Computed values

Compound & Symmetry & Case & Functional & Remark & Result & measured \\
\hline
In₃Ga₅Se₅S₃ & P3m1 & at 2 gigapascals & HSE06+D3(BJ) & - & computed bandgap 1.54 eV & - \\
Sn₃GeSe₈ & C2 & - & DFT-r2SCAN & - & bulk modulus B 15 GPa & - \\
Mg₂Sc₃AlO₈ & R3̄m & - & DFT-r2SCAN & - & electron effective mass 1.06 mₑ & - \\
PtNi₂Ga₃ & P4/mmm & - & PET-OMat-S (machine-learned potential) & without LO-TO splitting & highest Γ-point phonon frequency 199 cm⁻¹ & - \\
YNbP₂ & R3̄m & using the YHfP₂ cell parameters & DFT-PBEsol & - & density of states N(E) averaged over approximately EF ± 0.2 eV 0.405 states/eV per atom; mean magnitude of the group velocity on the Fermi surface 4.175 10⁵ m/s; orientationally averaged unscreened plasma frequency 3.327 eV; free-carrier plasma energy in the ab plane 3.480 eV; Drude ħω_p (c-axis component) 2.997 eV; ⟨ρλ⟩ (orientational average) 20.02 10⁻¹⁶ Ω m² & - \\
Ti₆Zn₂C & P4/mmm & - & PET-MAD-S 1.6 (machine-learned potential) & - & bulk modulus B 122 GPa & - \\
Pb₂Se₃S & Pm & - & SG4 & doubtful: the cell and its end members may not have kept one structure & enthalpy of mixing ΔH_mix from the Pnnm end members PbSe₂ and PbS₂ -0.660 meV per atom & - \\
Au₃BiS₄ & I4̄2m & - & DFT (LDA) & - & density of states N(E) averaged over approximately EF ± 0.2 eV 0.576 states/eV per atom & - \\
Ni₂Ga₂Ge & P3̄m1 & - & DFT-PBEsol & - & atomic volume 13.6 A^3/atom & - \\
Mg₂LuAg & F4̄3m & using the Mg₂LaAg cell parameters & DFT-r2SCAN & - & mean nearest-neighbour distance 3.171 Å; ⟨d⟩ from the Lu site to its 8 NNs 3.171 Å & - \\
TiIr₂Ga & Fm3̄m & using the MnIr₂Ga cell parameters & DFT-PBEsol & - & mean nearest-neighbour distance 2.602 Å; ⟨d⟩ from the Ti site to its 8 NNs 2.602 Å & - \\
Cd₅MgSSe₅ & R3 & - & DFT-HSE06 & - & ΔEf -0.88 eV atom⁻¹ & - \\
RbCl2F & P4/mmm & - & DFT-r2SCAN & - & lowest zone-centre optic mode frequency (negative when imaginary) 56.89 cm⁻¹ & - \\
LaFClI & R3m & biaxially strained by +1.5% in the (0001) plane, cell otherwise fixed & HSE06+BSE & doubtful & electron–hole binding energy of the lowest direct excitonic state 1.007 eV; spectral position of the lowest-energy bright exciton 3.362 eV; n at 589 nm including e–h interaction 2.064 & - \\
Pt₂AgZn & P4/mmm & - & rMS-RPBEl & doubtful & mean magnitude of the group velocity on the Fermi surface 9.301 10⁵ m/s & - \\
NiAs-type BaO & P63/mmc & -1% biaxial strain in the (11-20) plane & DFT-PBEsol & - & computed bandgap 2.42 eV & unstrained BaO (Fm-3m): band gap 4.2 eV (single crystal) \\
FeCoSi₄ & I422 & - & DFT-r2SCAN & - & atomic volume 11.9 A^3/atom & - \\
InSbS₃ & Pmn2₁ & using the BiSbS₃ cell parameters & r²SCAN+D3(BJ) & doubtful: a control may not isolate what it is meant to, or may not be quite as described & lowest zone-centre optic mode frequency (negative when imaginary) -50.52 cm⁻¹ & - \\
Cs2NaCdF6 & Fm-3m & - & DFT-HSE06 & - & lowest zone-centre optic mode frequency (negative when imaginary) -110.0 cm⁻¹ & - \\
rhombohedral WS₂ & - & +1.2% [11̄00] uniaxial strain & r²SCAN+rVV10 & - & E_strained − E_unstrained 1.859 meV per atom; uniaxial stress (tension positive) 2.796 GPa & - \\
LiGaSeS & I2₁2₁2₁ & (001)-plane biaxial strain: +0.75% & GW (G0W0@HSE06) & - & computed minimum direct band gap 4.453 eV & - \\
NiPt₃Al₈ & Pm3̄m & - & DFT (LDA) & - & density of states N(E) averaged over approximately EF ± 0.4 eV 0.403 states/eV per atom & - \\
β-Ga2O3 & C2/m & -2.4% uniaxial strain along [100] & DFT-PBEsol & - & lowest zone-centre optic mode frequency (negative when imaginary) 104.8 cm⁻¹; average lattice thermal conductivity at 300 K 15.45 W/(m K); lattice thermal conductivity (κxx + κyy + κzz)/3 at 300 K with one isotope per element 15.59 W/(m K) & unstrained Ga2O3 (β, C2/m): thermal conductivity 21 W/(m K) \\
V2S & P4/nmm & - & rVV10 & - & atomic volume 14.7 A^3/atom & - \\